We ran r2SCAN+rVV10 on a free-standing (101) film of 5 cation layers cut from tetragonal (P42/nmc) Hf0.5Zr0.5O2 (indexed on a 3.6 × 3.6 × 5.2 Å cell, Hf and Zr in alternate planes, in-plane lattice relaxed, with areas as cut, bare) (remark: not checked against measurements) and found that its mean bond length in cation layer 1 (counted from the face with the higher vacuum level) is 2.159 Å, its mean bond length in cation layer 2 (counted from the face with the higher vacuum level) is 2.147 Å, its mean bond length in cation layer 3 (counted from the face with the higher vacuum level) is 2.144 Å, its mean bond length in cation layer 4 (counted from the face with the higher vacuum level) is 2.150 Å and its mean bond length in cation layer 5 (counted from the face with the higher vacuum level) is 2.160 Å.
We ran r2SCAN+rVV10 on a free-standing (011) film of 8 cation layers cut from polar orthorhombic (Pca21) ZrO2 (polar axis c, with 3 H2O taken up on each face and 1 × (H⁺ taken off on the positive face and H⁺ added on the negative face) per 38 Å² cell) (remark: not checked against measurements) and found that its mean bond length in cation layer 1 (counted from the polarization's positive face) is 2.124 Å, its mean bond length in cation layer 2 (counted from the polarization's positive face) is 2.160 Å, its mean bond length in cation layer 3 (counted from the polarization's positive face) is 2.148 Å, its mean bond length in cation layer 4 (counted from the polarization's positive face) is 2.148 Å, its mean bond length in cation layer 5 (counted from the polarization's positive face) is 2.148 Å and its mean bond length in cation layer 6 (counted from the polarization's positive face) is 2.148 Å.
When a free-standing (110) film of 8 cation layers cut from monoclinic (P21/c) HfO2 (with 1 × (O added as a peroxide) on each face per 38 Å² cell) is calculated with r2SCAN+rVV10 (remark: not checked against measurements), the mean bond length in cation layer 1 (counted from the surface, mean of both faces) is 2.087 Å, the mean bond length in cation layer 2 (counted from the surface, mean of both faces) is 2.140 Å, the mean bond length in cation layer 3 (counted from the surface, mean of both faces) is 2.118 Å and the mean bond length in cation layer 4 (counted from the surface, mean of both faces) is 2.121 Å.